Cu2NaSi2 [I4/mmm, No. 139] by r2SCAN => volume 16 Å³ per atom
Ga3Co4Mn [Pmmm, No. 47] by r2SCAN => root-mean-square Fermi velocity 3.91 10⁵ m/s, plasma frequency along a 3.94 eV, plasma frequency along b 3.65 eV, plasma frequency along c 2.32 eV
Hf2CsO3N [Imm2, No. 44] by r2SCAN => formation energy -2.8 eV per atom
AlNdO3 [I4/mcm, No. 140] by HSE06 (remark: 4f levels left out) => calculated band gap 4.7 eV